Calculated properties

ZrN(100) (Fm-3m) deposited on FeNi3(100) (Pm-3m) by r2SCAN+rVV10 → work of separation (WoS) 3.08 J/m^2, minimum interfacial distance 2.53 Å, CPD -2.70 eV
Tb(10-11) (P63/mmc) deposited on SiO2(001) (I-42d), coincidence cell 2 by r2SCAN+rVV10 → minimum interfacial distance 2.22 Å, interface dipole potential step ΔV -2.18 eV
single-layer PbI2 contacted by VN(100) by r2SCAN+rVV10 → rigid work of separation 0.308 J/m^2, sheet-to-surface distance 3.35 Å, WF of the contact 3.79 eV, vacuum level shift on adding the 2D layer 0.0224 eV
TmTl(100) (Pm-3m) contact to Pb2ZrTiO6(110) (I4mm) [perovskite (100)] by r2SCAN+rVV10 with HSE06 band edges (remark: this method failed a lab check: a barrier's change between two metals on one substrate; 4f levels left out) → hole injection barrier 3.07 eV
GaS on MoSe2 by HSE06 with r2SCAN's spin-orbit shift → calculated energy gap of MoSe2 1.79 eV, calculated energy gap of GaS 3.30 eV
V6Si5(110) (Ibam) contact to Te2SO7(010) (Pmn21) by r2SCAN+rVV10 with HSE06 band edges (remark: this method failed a lab check: a barrier's change between two metals on one substrate) → electron injection barrier 1.26 eV, hole injection barrier 3.57 eV
CaGa2Sb2O7 (R32) by HSE (remark: or more) → HSE06 electron effective mass along the heaviest direction 50 m0
La2O2S(0001) (P-3m1) deposited on GaAs(111)A (F-43m), coincidence cell 2 by r2SCAN+rVV10 → work of separation (WoS) 1.20 J/m^2, minimum interfacial distance 2.02 Å, interface dipole potential step ΔV -1.54 eV
Fm-3m BaO(100) on I4/mmm Nd2O2Te(102) by r2SCAN+rVV10 with HSE06 band edges (remark: 4f levels left out) → valence-band edge of BaO above that of Nd2O2Te -1.57 eV, conduction-band edge of BaO above that of Nd2O2Te -0.512 eV
MnIr(110) (P4/mmm) deposited on Mg3Sb2(0001) (P-3m1) by r2SCAN+rVV10 (remark: this method failed a lab check: work of separation) → work of separation (WoS) 2.46 J/m^2
Pnma K2SO4(001) on P42/mnm MgF2(100) by r2SCAN+rVV10 with HSE06 band edges → valence-band edge of K2SO4 above that of MgF2 2.47 eV, conduction-band edge of K2SO4 above that of MgF2 0.416 eV
In(110) (I4/mmm) deposited on Nb3Al2C(100) (P4132) by r2SCAN+rVV10 → work of separation (WoS) 2.43 J/m^2, minimum interfacial distance 2.31 Å, CPD 0.0764 eV
single-layer HfS2 contacted by Ti(10-11) by r2SCAN+rVV10 with HSE06 band edges (remark: the sheet didn't stay whole; this method failed a lab check: a barrier's change between two contacts, against spectra) → electron injection barrier 0.515 eV, hole injection barrier 1.54 eV
Al2O3(100) (C2/m) deposited on Cs2O(10-14) (R-3m) by r2SCAN+rVV10 → work of separation (WoS) 0.797 J/m^2, minimum interfacial distance 1.77 Å, interface dipole potential step ΔV 2.35 eV
ScAlN2(010) (Pmc21) [wurtzite (10-10)] deposited on MgSiN2(100) (Pna21) by r2SCAN+rVV10 → work of separation (WoS) 3.99 J/m^2, minimum interfacial distance 1.82 Å, interface dipole potential step ΔV -1.98 eV
1L-WSe2/1L-BiI3 by r2SCAN+rVV10 → binding energy Eb 12.2 meV Å⁻², separation between the two sheets 3.67 Å, potential step due to the interface dipole 0.0231 eV